According to DFT-HSE06, RuPt2Al4 in R-3m (+2% uniaxial strain along [0001], other dimensions held) has an average DOS within approximately ±0.2 eV of the Fermi level of 0.205 states/eV per atom, a strain energy per atom of 5.612 meV atom⁻¹ and a tension-positive uniaxial stress of 5.771 GPa.
At the DFT-r2SCAN level, LuIr in No. 194 shows an average DOS within approximately ±0.2 eV of the Fermi level of 0.940 states/eV per atom and an average band velocity magnitude at EF of 3.582 10⁵ m/s.
At the DFT-PBEsol level, LuGeS in No. 129 shows an average DOS within approximately ±0.2 eV of the Fermi level of 0.288 states/eV per atom, a modulus of rigidity (Hill average) of 57.75 GPa, a Hill-averaged Young's modulus of 143.1 GPa, a C11 of 184.9 GPa, a C12 of 71.65 GPa and a C13 of 37.54 GPa.
At the HSE03+SOC level, HfZr₃CN₂ in No. 44 (lattice fixed to that of HfNb₃CN₂) shows an average DOS within approximately ±0.2 eV of the Fermi level of 0.531 states/eV per atom.
At the DFT-r2SCAN level, epsilon1-Cu₃Ge ((010) in-plane biaxial strain of +2%) shows an average DOS within approximately ±0.2 eV of the Fermi level of 0.269 states/eV per atom and a mean biaxial stress (tension positive) of 3.541 GPa.
At the DFT-PBEsol level, GeNbSi₂C₃Sn in No. 8 shows an average DOS within approximately ±0.2 eV of the Fermi level of 0.412 states/eV per atom, a modulus of rigidity (Hill average) of 47.30 GPa, a Hill-averaged Young's modulus of 127.1 GPa, a Poisson's ratio (Hill) of 0.344, a polycrystalline longitudinal sound velocity of 6.195 km s⁻¹ and a vt (polycrystal) of 3.025 km s⁻¹.
At the DFT-PBEsol level, Nb2ZnC in P63/mmc (+2% biaxial strain in the (10-10) plane) shows an average DOS within approximately ±0.2 eV of the Fermi level of 0.369 states/eV per atom, a strain energy per atom of 10.76 meV atom⁻¹ and a mean biaxial stress (tension positive) of 5.756 GPa.
At the rVV10 level, PtNO2F6 in Cmmm shows an average DOS within approximately ±0.2 eV of the Fermi level of 0.675 states/eV per atom, a spin polarization near EF of -78.70 % and a highest spin moment of any atom of 0.406 μB.
According to BLYP, MoCuAl in Fmmm has an average DOS within approximately ±0.2 eV of the Fermi level of 0.583 states/eV per atom.
According to WC, Zr₂RuIn in No. 123 (4 GPa) has an average DOS within approximately ±0.2 eV of the Fermi level of 0.789 states/eV per atom and an average band velocity magnitude at EF of 2.717 10⁵ m/s.
According to DFT-r2SCAN, TbRu₂B₂ in No. 139 has an average DOS within approximately ±0.2 eV of the Fermi level of 1.219 states/eV per atom, a spin polarization near EF of -65.98 % and a highest spin moment of any atom of 5.817 μB.
According to DFT (LDA), La₂AlGa in No. 38 has an average DOS within approximately ±0.2 eV of the Fermi level of 1.079 states/eV per atom and an average band velocity magnitude at EF of 2.219 10⁵ m/s.
At the r²SCAN+rVV10 level, TiNbMoZn in No. 99 (-1% [001] uniaxial strain) shows an average DOS within approximately ±0.2 eV of the Fermi level of 0.796 states/eV per atom, an average band velocity magnitude at EF of 2.978 10⁵ m/s, a strain energy per atom of 0.779 meV atom⁻¹ and a tension-positive uniaxial stress of -1.762 GPa.
According to DFT-r2SCAN, Hf₂V₃Ag in No. 166 has an average DOS within approximately ±0.2 eV of the Fermi level of 1.027 states/eV per atom, a Drude ħω_p (rms average over x, y and z) of 3.441 eV, an ab-plane unscreened plasma frequency of 3.501 eV, a c-axis Drude plasma frequency of 3.317 eV, a product of resistivity and electron mean free path, averaged over directions of 11.90 10⁻¹⁶ Ω m² and a product of resistivity and electron mean free path in the ab plane of 11.47 10⁻¹⁶ Ω m².
At the DFT-HSE06 level, AlGa2Ge in P4/mmm (remark: doubtful: the k-mesh, or the interpolation on it, may be too coarse) shows an average DOS within approximately ±0.2 eV of the Fermi level of 0.392 states/eV per atom and an average band velocity magnitude at EF of 11.32 10⁵ m/s.
At the WC level, LaAgZnAl₂ in No. 44 shows an average DOS within approximately ±0.2 eV of the Fermi level of 0.482 states/eV per atom.
At the optB88-vdW level, RbPtF₆ in No. 166 (remark: doubtful: the cell's symmetry or starting geometry may have kept it from a lower structure) shows an average DOS within approximately ±0.2 eV of the Fermi level of 1.440 states/eV per atom.
At the rSCAN level, SnSi₂ in No. 74 ((001) in-plane biaxial strain of -1.5%) shows an average DOS within approximately ±0.2 eV of the Fermi level of 0.111 states/eV per atom.
According to DFT (LDA), HfSn₂Se₅Te in No. 8 has an average DOS within approximately ±0.2 eV of the Fermi level of 0.252 states/eV per atom.
According to DFT-r2SCAN, La₃CuN in No. 123 (remark: doubtful) has an average DOS within approximately ±0.2 eV of the Fermi level of 0.803 states/eV per atom.
According to r²SCAN+D3(BJ)-ATM, HfTi₃Ge₂ in No. 107 has an average DOS within approximately ±0.2 eV of the Fermi level of 0.891 states/eV per atom.
According to LDA+SOC, Ta₂NbPt in No. 225 has an average DOS within approximately ±0.2 eV of the Fermi level of 1.005 states/eV per atom and an average band velocity magnitude at EF of 3.105 10⁵ m/s.
According to DFT-HSE06, Ta3Hg in Pm-3n has an average DOS within approximately ±0.2 eV of the Fermi level of 1.351 states/eV per atom.
At the SG4 level, SrSn₂Ge₂ in No. 164 shows an average DOS within approximately ±0.2 eV of the Fermi level of 0.259 states/eV per atom.
According to rVV10, 3R-TaSe₂ in No. 160 (6 GPa) has an average DOS within approximately ±0.2 eV of the Fermi level of 0.801 states/eV per atom and an average band velocity magnitude at EF of 2.810 10⁵ m/s.
At the BLYP level, MgPtCuGa in No. 216 shows an average DOS within approximately ±0.2 eV of the Fermi level of 0.316 states/eV per atom and an average band velocity magnitude at EF of 10.35 10⁵ m/s.
According to DFT-PBEsol, Ti₃Co in No. 71 ([100]–[001] shear strain: +1.5%) has an average DOS within approximately ±0.2 eV of the Fermi level of 1.189 states/eV per atom, an average band velocity magnitude at EF of 2.424 10⁵ m/s, a strain energy per atom of 0.668 meV atom⁻¹ and a shear stress τ of 0.993 GPa.
According to DFT-r2SCAN, LaScNiCu in No. 38 (lattice fixed to that of LaYNiCu) has an average DOS within approximately ±0.2 eV of the Fermi level of 0.870 states/eV per atom, a Drude ħω_p (rms average over x, y and z) of 3.489 eV and a product of resistivity and electron mean free path, averaged over directions of 15.12 10⁻¹⁶ Ω m².
According to DFT-r2SCAN, TaNi₆Sn in No. 123 ((110) in-plane biaxial strain of +1%) has an average DOS within approximately ±0.2 eV of the Fermi level of 0.568 states/eV per atom, a strain energy per atom of 2.986 meV atom⁻¹ and a mean biaxial stress (tension positive) of 3.761 GPa.
At the DFT (LDA) level, YFe2S3 in P-3m1 (remark: not the ground state) shows an average DOS within approximately ±0.2 eV of the Fermi level of 1.271 states/eV per atom, a spin polarization near EF of -77.16 % and a highest spin moment of any atom of 3.063 μB.
At the DFT-HSE06 level, Hf3Mn2In in Cmmm (on the lattice of Hf3Ti2In) shows an average DOS within approximately ±0.2 eV of the Fermi level of 0.574 states/eV per atom, a spin polarization near EF of -16.00 % and a highest spin moment of any atom of 4.346 μB.
At the DFT-r2SCAN level, CaLuS₂ in No. 166 shows an average DOS within approximately ±0.2 eV of the Fermi level of 0.309 states/eV per atom, an average band velocity magnitude at EF of 7.150 10⁵ m/s, a Drude ħω_p (rms average over x, y and z) of 4.967 eV, an ab-plane unscreened plasma frequency of 5.283 eV, a c-axis Drude plasma frequency of 4.265 eV and a product of resistivity and electron mean free path, averaged over directions of 16.28 10⁻¹⁶ Ω m².